Calculated properties

gaseous Bi(OtBu), name: (tert-butoxo)bismuth / ωB97M-V without VV10//ωB97X-D3(BJ) (remark: not checked against measurements) / mean static electronic polarizability: 15.4 Å³
gas-phase reaction BiMe2(iPr) → BiMe2 + iPr / PBE0-D3(BJ) (remark: not checked against measurements) / bond dissociation enthalpy at 298 K: 181.3 kJ/mol / reaction entropy at 298 K and 1 bar: 188 J/(mol K)
(La,Si):HfO2, tetragonal P42/nmc, 6.25% La plus 3.12% Si cation-site substitution with compensating vacancies on 1.56% of O sites, fully relaxed Hf29La2SiO63 supercell, one special quasi-random structure / LDA (remark: not checked against measurements; the tetragonal cell is distorted, and is tetragonal only on average; the cell is held, and may deform if free) / mean optical permittivity: 5.09
conversion of adsorbed CH3OH and adsorbed bromine into adsorbed CH3O and adsorbed HBr on Mo(321) / optB88-vdW//rev-vdW-DF2 (remark: not checked against measurements) / reaction energy (each species adsorbed separately): 0.99 eV
amorphous In-Ga-Zn oxide (In:Ga:Zn = 5:1:6), O atom (bonded to 3 In and 1 Zn; to 4 In and 1 Zn without the defect; 1.99 Å from the defect) at an O vacancy (charge +2; the missing O was bonded to 4 In; nearest metals In at 1.7 Å, In at 2.1 Å, In at 2.3 Å, In at 2.5 Å and Zn at 3.2 Å) / r2SCAN (remark: not checked against measurements; a learned potential made the glass; includes a lasting rearrangement of the glass; without the cell's charged background, about 0.2 eV higher per unit of positive charge; with the core hole its sign may differ) / initial-state O 1s binding-energy shift (relative to its element's mean in the defect-free film): 0.46 eV / initial-state O 1s binding-energy shift (relative to the same atom without the defect): 0.65 eV
the aqueous cleavage of the Si-N bond of Si(OH)3-NH2 (a cluster model of silicon nitride) by NH2O⁻, 3 further explicit waters, etchant at 1 mol/L, associative path / ωB97M-V/SMD//B3LYP-D4 (remark: this method missed its lab check) / electronic energy of the third intermediate relative to the separated reactants (adduct): -79.6 kJ/mol / electronic energy of the fourth transition state relative to the separated reactants (Si-N breaks): -70.4 kJ/mol / electronic energy of the product complex relative to the separated reactants: -115.9 kJ/mol
clean Si(001)-2×1 with rebonded SB steps, reaction SiHCl3(g) → SiCl3* + H* (dissociative adsorption) at two neighbouring rebonded atoms at a step's foot (bare Si and bare Si), 4.73 nm² cell / r2SCAN+rVV10 (remark: the steps were kept buckled, though a level form with spins is lower in some methods) / zero-point correction to the adsorption energy before reaction: 0.00 eV
gas-phase reaction GeMeCl3 → GeCl3 + Me / a collision-limit estimate on ωB97M(2)//PBE0-D3(BJ) (remark: not checked against measurements) / log10 of an upper bound on the high-pressure rate constant in s⁻¹ (200 °C): -18.9 / log10 of an upper bound on the high-pressure rate constant in s⁻¹ (300 °C): -12.4 / log10 of an upper bound on the high-pressure rate constant in s⁻¹ (400 °C): -7.8
Cu2O(100) with bridging OH at an areal density of 5.6/nm², standing in for copper's native oxide, reaction [C2H3O2]* + MoCl5 → Cl* + [C2H3O2]MoCl4* at a full inhibitor layer of acetic acid (bound by AcOH + OH* → C2H3O2* + H2O; 5.6 per nm²), surface cell area 1.43 nm² / r2SCAN+rVV10 (remark: its electronic state is in doubt) / Bader charge of the reacting Cu atom at the transition state: 0.68 e / Bader charge of the reacting O atom at the transition state: -1.26 e / Bader charge of the reacting Mo atom at the transition state: 1.95 e / Bader charge of the reacting Cl atom at the transition state: -0.61 e
SiMe3(NMe2) adsorbed on bare β-Si3N4(0001), 0.67 intact molecules per nm² / rev-vdW-DF2//r2SCAN+rVV10 (remark: not checked against measurements; the surface is metastable, as it has a lower form; at best metastable, as a reacted form is lower in r2SCAN+rVV10) / adsorption energy (negative if bound): -2.22 eV
gas-phase dissociative ionization e⁻ + Hdmap → (CH3)2NCH2C(CH3)OH⁺ (rearranged) + H + 2 e⁻, parent molecule: 1-dimethylamino-2-propanol / PBE0-D3(BJ)//ωB97X-D3(BJ) / thermochemical threshold energy at 0 K: 8.66 eV
amorphous TiO2 with 4.1×10¹⁴ OH/cm², reaction C4H12NOSi* + H2O → C4H13NOSi + OH* at a full inhibitor layer of bis(dimethylamino)dimethylsilane (bound by SiMe2(NMe2)2 + H* → SiC4H12N* + C2H7N; 2.0 per nm²), cell footprint 1.46 nm², gas pressure set to 10 Pa / transition-state theory on rev-vdW-DF2//r2SCAN+rVV10 (remark: r2SCAN+rVV10 missed its lab check on layers' densities and losses; one patch of a glass that a learned potential made) / Arrhenius activation energy of desorption of the gaseous product (250 °C): 1.21 eV / log10 of the rate constant of desorption of the gaseous product in s⁻¹ (250 °C): 8.9
CH4 adsorbed on bare monoclinic ZrO2(-111), coverage 0.75 per nm², intact / RPA@PBEsol//r2SCAN+rVV10 (remark: not checked against measurements) / adsorption energy (negative if bound): -0.20 eV
Cl_S in free-standing monolayer penta-PdS2 / dielectric-dependent range-separated hybrid r2SCAN (remark: such values missed their lab check) / transition level above valence band (+1/0): 0.11 eV / transition level below conduction band (+1/0): 2.65 eV / transition level relative to the vacuum level (+1/0): -6.42 eV / transition level above valence band (0/-1): 2.06 eV / transition level below conduction band (0/-1): 0.70 eV / transition level relative to the vacuum level (0/-1): -4.47 eV
wurtzite Al0.75Sc0.25N with Zn on 4.17% of the cation sites and Si on 4.17% of the cation sites, stress-free, one quasi-random Al32Sc12Si2Zn2N48 cell, single domain / PBEsol (remark: not checked against measurements) / piezoelectric constant e33: 2.31 C/m² / piezoelectric constant e31: -0.73 C/m² / piezoelectric constant e15: -0.30 C/m² / piezoelectric constant e31,f of a clamped film: -2.02 C/m²
an isolated pair of neutral Mn and Ag atoms, lowest electronic state found, relative to the separate atoms / scalar-relativistic CCSD(T) (remark: not checked against measurements) / interaction energy (2.4 Å apart): -0.806 eV